Computed values

r2SCAN predicts that W substituting for Ti (4-fold site) in ZrTi2NiSi4 [Pm] (12.5% W) has a lattice constant a of 5.094 Å, a lattice constant b of 3.677 Å, a lattice constant c of 6.319 Å, a mean distance from the doped site to its 4 nearest neighbours of 2.562 Å and a change in volume per atom of -0.517 %.
r2SCAN gives a substitutional Au impurity at the Ni site (site 2 of 5) in TiNi12Sb3 [P4/mmm] (doped with 8.33% gold) a lattice constant a of 3.792 Å, a lattice constant c of 14.32 Å, a mean distance from the doped site to its 12 nearest neighbours of 2.708 Å and a change in volume per atom of 4.778 %.
r2SCAN predicts that BaMgAl3 [I-4m2] has a lattice constant a of 4.621 Å and a lattice constant c of 11.81 Å.
HSE06 predicts that Li3AsSSe3 [Cm] has a lattice constant a of 8.270 Å, a lattice constant b of 8.296 Å, a lattice constant c of 6.715 Å, a density of 3.298 g/cm³, a mean distance to the nearest neighbour of 2.329 Å and a mean distance from As to its 4 nearest neighbours of 2.285 Å.
r2SCAN+rVV10 gives Pt4SSe4Te3 [Cm] a lattice constant a of 22.54 Å, a lattice constant b of 3.824 Å and a lattice constant c of 6.588 Å.
r2SCAN gives a substitutional Sb impurity at the Si site (site 1 of 3) in Co2MoSi3 [R3m] (1 out of 12) a lattice constant a of 3.844 Å, a lattice constant c of 19.23 Å, a mean distance from the doped site to its 10 nearest neighbours of 2.665 Å and a change in volume per atom of 2.995 %.
r2SCAN gives a substitutional Au impurity at the Pt site in Ru4Pt [P6_3/mmc] (doped with 25% gold) a lattice constant a of 2.720 Å, a lattice constant c of 21.81 Å, a mean distance from the doped site to its 12 nearest neighbours of 2.807 Å and a change in volume per atom of 0.815 %.
r2SCAN gives CuIn [P6_3/mmc] a lattice constant a of 7.795 Å and a lattice constant c of 4.224 Å.